DFT results

| Compound | Case | Functional | Remark | Transition level above valence band of Si0.75Ge0.25 (0/-1) [eV] |
|---|---|---|---|---|
| interstitial O near the interface of SiO2 on Si0.75Ge0.25(110) strained to Si | 0.3 Å into the Si0.75Ge0.25 from interface 1, bonded to 2 Si at charge 0, bonded to 2 Si at charge -2 | HISS | one site in one model; one charge is only metastable; its rebonding leaves an atom further out short of a bond; the same calculation in HSE06 missed its lab check | 4.59 |